| Compound | Space group | System | Theory | Result |
|---|---|---|---|---|
| WCo4Ti5 | P4/mmm | - | SevenNet-0 (machine-learned potential) | minimum optical phonon frequency ω_min at the Γ point (imaginary modes negative) 41.84 cm-1 |
| monoclinic silver cadmium aluminum selenide (AgCd₂AlSe₄) | Cm | -1.5% uniaxial strain along [100] | PBEsol | ΔE vs. the undeformed cell 0.764 meV atom⁻¹; uniaxial stress (+ tensile, − compressive) -0.576 GPa |